First-principles data

Within HSE, orthorhombic Mn<sub>3</sub>Al<sub>3</sub>SiGe<sub>2</sub> (Fmm2) (remark: doubtful: it includes the strain energy of another functional's geometry) is found to have an energy of mixing from MnAlSi and MnAlGe in the I4mm structure of 8.011 meV/atom.